crystal & symmetry & case & functional & remark & result \\
\hline
monoclinic ZrO2 & P21/c & Cl on O's site next to interstitial H, charge -1, at a 3-fold site of O, C1 symmetry, local vibrational mode: the 3rd highest of 3 & r²SCAN & - & mode kinetic energy fraction on the defect H 0.91; normalized kinetic energy distribution (KED) weight in the mode for a neighboring O atom 2.31 Å away from the defect's H 0.04 \\
wurtzite aluminum nitride & - & complex of a B-for-Al substitution and a Mg-for-Al substitution, charge 0, Cs symmetry, local vibrational mode: the highest of 3, mainly a stretch of N-B & r²SCAN & - & mode kinetic energy fraction on the defect B 0.61; normalized kinetic energy distribution (KED) weight in the mode for a neighboring N atom 1.47 Å away from the defect's B 0.31; inclination to the c axis of the motion of the boron atom in the defect 14 ° \\
wurtzite GaN & P63mc & F on N's site next to Li on Ga's site, charge 0, Cs symmetry, local vibrational mode: the 2nd highest of 6, mostly of atoms other than the defect's Li and F & r²SCAN & may lie within the host's longitudinal optical band & normalized kinetic energy distribution (KED) weight in the mode for a neighboring N atom 1.97 Å away from the defect's Li 0.40; kinetic energy distribution (KED) fraction for the more strongly contributing of 2 N atoms located 1.96 Å from the defect Li 0.09; fractional contribution to the mode's kinetic energy from the smaller contributor of 2 nitrogen atoms 1.96 Å from the defect's lithium 0.09; mode KE fraction on one nearby Ga 0.03 \\
hexagonal lanthanum oxide & - & complex of an Al-for-La substitution and an O vacancy defect, charge +1, at a 6-fold site of O, C1 but nearly Cs symmetry, local vibrational mode: the 2nd highest of 4, mainly a stretch of O-Al & r²SCAN & - & mode kinetic energy fraction on the defect Al 0.42; highest single-atom kinetic energy fraction of the mode among 3 O neighbors at 1.80 Å from the defect Al atom 0.39; kinetic energy distribution (KED) fraction for the 2nd most contributing of 3 O atoms located 1.80 Å from the defect Al 0.10; fraction of the mode's kinetic energy on an O atom 1.80 Å from the defect's Al (3rd largest fraction among 3 such atoms) 0.03; inclination to the c axis of the motion of the aluminum atom in the defect 89 ° \\
4H-silicon carbide & P6$_{3}$mc & complex of a S-for-C substitution and a N interstitial defect, 4H polytype, charge +1, C1 symmetry, local vibrational mode: the highest of 2 found about its light atoms, an asymmetric C-N-Si stretch & r²SCAN & - & mode kinetic energy fraction on the defect N 0.68; kinetic energy fraction of the mode localized on a C neighbor at 1.43 Å from the defect N 0.24; kinetic energy fraction of the mode localized on a Si neighbor at 1.64 Å from the defect N 0.06; inclination to the c axis of the motion of the nitrogen atom in the defect 70 ° \\
zincblende gallium arsenide & F-43m & complex of antisite As on the Ga sublattice and a Be-for-Ga substitution, charge 0, Cs symmetry, local vibrational mode: the 2nd highest of 3 & r²SCAN & - & mode kinetic energy fraction on the defect Be 0.93; normalized kinetic energy distribution (KED) weight in the mode for a neighboring As atom 2.29 Å away from the defect's Be 0.03; displacement angle θ relative to ⟨100⟩ (defect Be) 13 ° \\
wurtzite ZnO & P63mc & Al on Zn's site next to Na on Zn's site, charge 0, C1 symmetry, local vibrational mode: the 4th highest of 7, mostly of atoms other than the defect's Al & r²SCAN & - & normalized kinetic energy distribution (KED) weight in the mode for a neighboring O atom 1.80 Å away from the defect's Al 0.38; kinetic energy distribution (KED) fraction for the more strongly contributing of 2 O atoms located 1.79 Å from the defect Al 0.26; fractional contribution to the mode's kinetic energy from the smaller contributor of 2 oxygen atoms 1.79 Å from the defect's aluminum 0.19; normalized kinetic energy distribution (KED) weight in the mode for a neighboring O atom 1.75 Å away from the defect's Al 0.08; mode kinetic energy fraction on the defect Al 0.05 \\
diamond-cubic germanium & Fd-3m & complex of Al at a substitutional site and C at a substitutional site, at the measured lattice, charge -1, C3v symmetry, local vibrational mode: the 4th highest of 4 & r²SCAN & - & mode kinetic energy fraction on the defect Al 0.56; mode kinetic energy fraction on the defect C 0.08; kinetic energy fraction of the mode localised on the largest contributor of the 3 Ge neighbours at 2.51 Å from the defect Al 0.06; 2nd highest kinetic energy distribution (KED) fraction among the 3 germanium atoms 2.51 Å from the defect's aluminum 0.06; 3rd largest fractional contribution to the mode kinetic energy among the 3 Ge neighbors 2.51 Å away from the Al of the defect 0.06; kinetic energy fraction of the mode localised on the largest contributor of the 3 Ge neighbours at 2.09 Å from the defect C 0.03 \\
rhombohedral LaAlO3 & R-3c & Hf on Al's site next to N on O's site, charge 0, C1 symmetry, local vibrational mode: the only one found about its light atoms, an asymmetric Al-N-Hf stretch & r²SCAN & the structure changed as it relaxed & mode kinetic energy fraction on the defect N 0.77; normalized kinetic energy distribution (KED) weight in the mode for a neighboring Al atom 1.86 Å away from the defect's N 0.04; inclination to the c axis of the motion of the nitrogen atom in the defect 56 ° \\
ordered Hf$_{0.5}$Zr$_{0.5}$O$_{2}$ & Pc & complex of a C-for-O substitution and a Si-for-Hf substitution, polar orthorhombic phase, Hf and Zr in alternate (001) planes, charge -2, at a 4-fold site of O, C1 symmetry, local vibrational mode: the 3rd highest of 3 & r²SCAN & the structure may be metastable in r2SCAN; may lie within the host's longitudinal optical band & normalized kinetic energy distribution (KED) weight in the mode for a neighboring O atom 1.68 Å away from the defect's Si 0.26; normalized kinetic energy distribution (KED) weight in the mode for a neighboring O atom 1.70 Å away from the defect's Si 0.20; mode kinetic energy fraction on the defect Si 0.19; mode kinetic energy fraction on the defect C 0.10 \\
cubic BAs & F-43m & Si on As's site next to interstitial H, charge 0, Cs symmetry, local vibrational mode: the 3rd highest of 9 & r²SCAN & - & fraction of the mode's kinetic energy on a B atom 1.98 Å from the defect's Si atom (larger fraction of 2 such atoms) 0.39; squared amplitude of the normalised mass-weighted eigenvector on a B atom 1.98 Å from the defect Si, smaller of 2 such values 0.36; mode kinetic energy fraction on the defect Si 0.20 \\
bixbyite scandium oxide & - & complex of a N-for-O substitution and a Sc vacancy defect, charge +1, C1 symmetry, local vibrational mode: the highest of 2 & r²SCAN & - & mode kinetic energy fraction on the defect N 0.55; normalized kinetic energy distribution (KED) weight in the mode for a neighboring O atom 1.37 Å away from the defect's N 0.25; normalized kinetic energy distribution (KED) weight in the mode for a neighboring O atom 1.38 Å away from the defect's N 0.20; displacement angle θ relative to ⟨111⟩ (defect N) 3 ° \\